First-principles data

amorphous In-Ga-Zn oxide (In:Ga:Zn = 2:1:1), Zn atom (neighbours O at 1.89, 1.93 and 2.08 Å; H at 1.72 Å; nearest metal In at 2.93 Å; 1.72 Å from the defect) at an O vacancy holding two H (charge +2; as one H on metal and a hydroxyl; the missing O was bonded to 3 In and 1 Zn; nearest metals Zn at 1.8 Å, In at 2.1 Å, In at 2.4 Å, In at 2.4 Å and Ga at 3.8 Å); LAK on r2SCAN geometries (remark: such values missed their lab check; a learned potential made the glass); C_Q (e²qQ/h) of ⁶⁷Zn -27.7 MHz; asymmetry η_Q of the quadrupole coupling tensor 0.60
gas-phase dissociative electron attachment e⁻ + ZrH(NHMe)3 → Zr(NHMe)3 + H⁻; PBE0-D3(BJ)//ωB97X-D3(BJ) (remark: not checked against measurements); thermodynamic threshold energy at 0 K 2.42 eV
bare W(110) slab, reaction HfCp(NMe2)3 → C11H22HfN3* + H* (by C-H scission; HfCp(NMe2)3 = (cyclopentadienyl)tris(dimethylamido)hafnium) at a full inhibitor layer of butylamine (bound by BuNH2 → C4H10N* + ½ H2; 6.1 per nm²), A = 1.48 nm², P = 10 Pa; transition-state theory on rev-vdW-DF2//r2SCAN+rVV10 (remark: not checked against measurements; from a constrained structure, not a true saddle; the final products' energy is unknown; the inhibitors move aside, over an unknown barrier; with estimated vibrations); log10(r_net / s⁻¹) per site at 150 °C, competing reactions neglected -98.4; log10(r_net / s⁻¹) per site at 250 °C, competing reactions neglected -81.0; log10(r_net / s⁻¹) per site at 350 °C, competing reactions neglected -69.1
O substituting for one Si atom at a depth of 0.6 Å in Co/Si-terminated CoSi(100), O displaced from the lattice site after relaxation; RPBE on rescaled rev-vdW-DF2 geometries (remark: the same calculation in rev-vdW-DF2 missed its lab check on pure metals; the clean slab may be magnetic); O_Si defect formation energy with chemical potentials from gas-phase H2O minus H2 for O and the elemental solid for Si 2.07 eV
single K atom on freestanding 1T-TiS2 monolayer with two S vacancies at nearest sites on opposite faces; HSE06+rVV10 on r2SCAN+rVV10 geometries (remark: the same calculation in r2SCAN+rVV10 missed its lab check; the empty opening is metastable); E_TS − E_free atom for penetration through the sheet -0.82 eV; energy at the top of the pass-through path measured from the adatom state on the pristine monolayer 2.35 eV
gas-phase electron-impact dissociative ionization LaCl2I + e⁻ → Cl⁺ + LaClI + 2e⁻; r2SCAN-D4//ωB97X-D3(BJ) (remark: not checked against measurements); thermodynamic threshold energy at 0 K 18.28 eV
otherwise hydrogen-covered 4H-SiC(0001), reaction SiCl2(g) → SiCl2* (addition to dangling bonds; the Si atom bridges the two sites) at two neighbouring top atoms (bare Si and bare Si), cell cross-section 0.98 nm² parallel to the surface; r2SCAN+rVV10 (remark: not checked against measurements; its electronic state is in doubt); energy change on going from the separated reactants to the product -2.91 eV
the gas-phase dissociation ZrCl4(OMe2)⁺ → ZrCl3(OMe2)⁺ + Cl; ωB97M-V//ωB97X-D3(BJ) (remark: not checked against measurements); E_diss at 0 K 0.87 eV